DFT results

r²SCAN + SOC run on Al3CrSc3Si2 (space group P-62m, no. 189) finished: MAE/V = 0.015 MJ/m³, MCA energy = 0.014 meV per magnetic atom
r2SCAN meta-GGA run on CeIr2 (space group Fd-3m), 193Ir Mössbauer spectrum finished: quadrupole splitting ΔEQ of Ir = -3.70 mm/s, EFG tensor eigenvalue Vzz for Ir = -24.0 ×10²¹ V/m², iridium electric field gradient (EFG) asymmetry parameter = 0.00
r²SCAN+rVV10 run on γ-Sr2GeSe4 finished: square root of the per-axis mean-square displacement (MSD) of Sr at 298 K = 0.139 Å, square root of the per-axis mean-square displacement (MSD) of Ge at 298 K = 0.103 Å, square root of the per-axis mean-square displacement (MSD) of Se at 298 K = 0.118 Å
r²SCAN + SOC run on Ni3CoLa2P4 (space group P-4m2, no. 115) finished: MAE/V = 0.062 MJ/m³, MCA energy = 0.060 meV per magnetic atom
r2SCAN meta-GGA run on ZnAuCu4 (space group P6/mmm, no. 191) finished: modulus of the gold nuclear quadrupole coupling e²Qq/h = 105 MHz, Au NQR frequency ν_NQR (highest line) = 52.7 MHz
r2SCAN meta-GGA run on PtIrFe2 (space group P4/mmm, no. 123) finished: platinum electric field gradient (EFG) asymmetry parameter = 0.00
HSE06 + SOC run on BeNaSb (space group P6_3/mmc, no. 194) finished: intrinsic carrier concentration ni at T = 600 K = 3.5e+14 per cm³
r2SCAN meta-GGA run on Au2AgSr6N (space group P2_1/c, no. 14) finished: silver electric field gradient (EFG) asymmetry parameter = 0.25, EFG tensor eigenvalue Vzz for Au = 8.57 ×10²¹ V/m², gold electric field gradient (EFG) asymmetry parameter = 0.74, modulus of the gold nuclear quadrupole coupling e²Qq/h = 113 MHz, Au NQR frequency ν_NQR (highest line) = 61.7 MHz
r²SCAN with HSE06 band edges run on parascandolaite (MgKF3), F self-interstitial, at the chemical potential limit most favorable to the defect finished: defect formation energy with EF halfway between the VBM and CBM = 0.76 eV
r2SCAN meta-GGA run on AgCa5 (space group C2/m, no. 12) finished: DOS at the Fermi level = 0.82 per eV per atom, bare Sommerfeld coefficient = 11.58 mJ/(mol K²)
r²SCAN + SOC run on YSe2 (space group P2_1/c, no. 14), conduction electrons (remark: The undoped crystal's own electrons and holes change the coefficient by 10 μV/K or more up to 10¹⁸ per cm³ at 300 K, up to 10¹⁹ at 600 K and up to 10²⁰ at 900 K, and the second set's often at heavier doping and lower temperature too. Those values, of which some even have their sign reversed, hang on the gap, and on giving electrons and holes the same relaxation time. r2SCAN usually makes a gap too narrow. HSE06 gives these bands a gap of 0.54 eV) finished: peak thermoelectric power factor per relaxation time at 600 K for a thermopower magnitude of 100 μV/K or more = 7.8 ×10¹⁰ W/(m K² s)
r2SCAN meta-GGA run on Fe2CaO4 (space group Pnma, no. 62) finished: paramagnetic Curie–Weiss temperature = -591 K [observed: Curie-Weiss temperature = -580 K]
r2SCAN meta-GGA run on CuBa2O3 (space group Immm, no. 71), Cu(2p) photoemission peak, reference: copper, in space group 225 (remark: Divalent Cu's line probably comes out about 2 eV too low, so even the shift's sign may be wrong) finished: BE relative to the VBM = 931.94 eV, ΔBE = -0.76 eV, core-level shift due to final-state effects = -0.88 eV
r2SCAN meta-GGA run on Rb2MoO3(SeO3) (space group Pnma), at 300 K finished: lattice thermal conductivity (κl) along [100] = 1.3 W m⁻¹ K⁻¹
r2SCAN meta-GGA run on Y3CuAu2Cd2In (space group Amm2), 197Au Mössbauer spectrum finished: quadrupole splitting ΔEQ of Au = 2.22 mm/s, EFG tensor eigenvalue Vzz for Au = 20.9 ×10²¹ V/m², gold electric field gradient (EFG) asymmetry parameter = 0.15
r²SCAN + SOC run on Fe6Zn2Al (space group C2/m) finished: MAE/V = 0.071 MJ/m³, MCA energy = 0.0082 meV per magnetic atom, magnetic anisotropy field HK = 0.11 T, dimensionless magnetic hardness (κ) = 0.19, upper bound on (BH)_max = 131 kJ/m³
r²SCAN + SOC run on Sc3Co8Cu (space group R3m) finished: MAE/V = 0.99 MJ/m³, MCA energy = 0.12 meV per magnetic atom, magnetic anisotropy field HK = 3.2 T, dimensionless magnetic hardness (κ) = 1.43, upper bound on (BH)_max = 121 kJ/m³
r2SCAN meta-GGA run on IrPb2KO6 (space group Pnnm, no. 58) finished: lead electric field gradient (EFG) asymmetry parameter = 0.35
r2SCAN meta-GGA run on Lu2Ru0.75Ti1.25O7 (space group Fd-3m), random alloy finished: mean absolute spin magnetic moment within Ru atomic spheres = 1.19 μB
r²SCAN + SOC run on RuFeHf2 (space group P4/mmm, no. 123) finished: mL(Hf) with spins along the c direction = -0.010 μB, m_orb(Hf) for M ∥ a = -0.014 μB, m_orb(Fe) for M ∥ a = 0.013 μB
r²SCAN + SOC run on CrCoSe3 (space group Cmc2_1, no. 36) finished: mL(Cr) with spins along the c direction = -0.003 μB, m_orb(Cr) for M ∥ a = -0.010 μB
HSE06 + SOC run on SrSnP (space group P4/nmm) finished: intrinsic thermopower at 600 K with a scattering rate proportional to the density of states = -6 μV/K, intrinsic thermopower at 900 K with a scattering rate proportional to the density of states = -9 μV/K
r²SCAN+rVV10 run on AuLi3I4 (space group Pmn2_1, no. 31) finished: EFG tensor eigenvalue Vzz for Au = -4.76 ×10²¹ V/m², gold electric field gradient (EFG) asymmetry parameter = 0.20, modulus of the gold nuclear quadrupole coupling e²Qq/h = 63.0 MHz, Au NQR frequency ν_NQR (highest line) = 31.7 MHz
r2SCAN meta-GGA run on SnMoV4 (space group P4/mmm, no. 123) finished: paramagnetic Curie–Weiss temperature = -353 K
r²SCAN + SOC run on MnNa3K3Cl8 (space group R-3m, no. 166) finished: MAE/V = 0.0009 MJ/m³, MCA energy = 0.0023 meV per magnetic atom
HSE06 hybrid DFT run on Ce3Rb3GeS8 (space group R-3m, no. 166) finished: largest magnitude of the magnetisation integrated over one Ce-centred atomic sphere = 0.99 μB
r²SCAN+U run on EuRbPO4 (space group Pnma, no. 62) finished: Curie temperature TC = 1.2 K, TMF = 1.7 K, paramagnetic Curie–Weiss temperature = 1.7 K, magnon bandwidth = 0.21 meV, spin stiffness D = 0.46 meV Å², exchange stiffness constant Aex = 0.01 pJ/m
r2SCAN meta-GGA run on ErCsP2O7 (space group P2_1/c, no. 14), evaluated at temperature T = 300 K finished: four-phonon percentage of the total scattering rate of heat-carrying phonons = 13, Wigner coherence term as a percentage of total κL = 27
r²SCAN shifted to the HSE06 gap run on Sr2AgB2O6 (space group C2/m, no. 12) finished: refractive index at a wavelength of 589 nm = 4.87
r²SCAN + SOC run on Zn5Co (space group P-62m, no. 189) finished: MAE/V = -0.21 MJ/m³, MCA energy = -0.10 meV per magnetic atom
r2SCAN meta-GGA run on Ag2AuZn4 (space group Cmmm), 197Au Mössbauer spectrum finished: quadrupole splitting ΔEQ of Au = -0.73 mm/s, EFG tensor eigenvalue Vzz for Au = -6.84 ×10²¹ V/m², gold electric field gradient (EFG) asymmetry parameter = 0.06
r2SCAN meta-GGA run on Nb5Ru6Au (space group Immm), 197Au Mössbauer spectrum finished: quadrupole splitting ΔEQ of Au = -0.74 mm/s, EFG tensor eigenvalue Vzz for Au = -6.20 ×10²¹ V/m², gold electric field gradient (EFG) asymmetry parameter = 0.89